Calculated properties

LaTaO4 in I4_1/a, element: O, temperature: 1200, vacancies: 2 by PET-MAD corrected by r2SCAN, by classical dynamics (remark: an upper limit) => log10 O self-diffusivity (or upper limit) in MD simulations with a DFT-corrected force field at T = 1200 K and 2% O-site vacancy concentration -7.15 cm²/s
perovskite CaPbO3, element: O, temperature: 1200, vacancies: 2 by PET-MAD corrected by r2SCAN, by classical dynamics => log10 O self-diffusivity (or upper limit) in MD simulations with a DFT-corrected force field at T = 1200 K and 2% O-site vacancy concentration -6.42 cm²/s, base-10 logarithm of the partial ionic conductivity of oxygen at 1200 K with 2% of O sites unoccupied (value or upper bound) -0.72 log₁₀ of S/cm, activation energy of oxygen self-diffusion with 2% vacancies on the oxygen sublattice from molecular dynamics with a DFT-corrected interatomic potential 0.61 eV
rhombohedral LaCoO3, element: O, temperature: 1200, vacancies: 2 by PET-MAD corrected by r2SCAN, by classical dynamics (remark: an upper limit) => log10 O self-diffusivity (or upper limit) in MD simulations with a DFT-corrected force field at T = 1200 K and 2% O-site vacancy concentration -8.44 cm²/s, log₁₀ of the MD-simulated 1200 K O ionic conductivity σ (O vacancy fraction 2%, DFT-corrected machine-learning potential, may be an upper limit) -2.93 S/cm
rhombohedral CaUO4, element: O, temperature: 1200, vacancies: 2 by PET-OMat corrected by r2SCAN, by classical dynamics => log10 O self-diffusivity (or upper limit) in MD simulations with a DFT-corrected force field at T = 1200 K and 2% O-site vacancy concentration -5.96 cm²/s, base-10 logarithm of the partial ionic conductivity of oxygen at 1200 K with 2% of O sites unoccupied (value or upper bound) -0.07 log₁₀ of S/cm
CaCeBi2O6 in P2/m, element: O, temperature: 1200, vacancies: 2 by PET-OMat corrected by r2SCAN, by classical dynamics => log10 O self-diffusivity (or upper limit) in MD simulations with a DFT-corrected force field at T = 1200 K and 2% O-site vacancy concentration -5.33 cm²/s, base-10 logarithm of the partial ionic conductivity of oxygen at 1200 K with 2% of O sites unoccupied (value or upper bound) 0.12 log₁₀ of S/cm, activation energy of oxygen self-diffusion with 2% vacancies on the oxygen sublattice from molecular dynamics with a DFT-corrected interatomic potential 0.57 eV
Ba3TiO5 in P63mc, element: O, temperature: 1200, vacancies: 2 by PET-MAD corrected by r2SCAN, by classical dynamics (remark: an upper limit) => log10 O self-diffusivity (or upper limit) in MD simulations with a DFT-corrected force field at T = 1200 K and 2% O-site vacancy concentration -7.32 cm²/s, base-10 logarithm of the partial ionic conductivity of oxygen at 1200 K with 2% of O sites unoccupied (value or upper bound) -2.09 log₁₀ of S/cm
BaLa2O4 in Fd-3m, element: O, temperature: 1200, vacancies: 2 by PET-MAD corrected by r2SCAN, by classical dynamics => log10 O self-diffusivity (or upper limit) in MD simulations with a DFT-corrected force field at T = 1200 K and 2% O-site vacancy concentration -6.70 cm²/s, base-10 logarithm of the partial ionic conductivity of oxygen at 1200 K with 2% of O sites unoccupied (value or upper bound) -1.48 log₁₀ of S/cm, activation energy of oxygen self-diffusion with 2% vacancies on the oxygen sublattice from molecular dynamics with a DFT-corrected interatomic potential 0.70 eV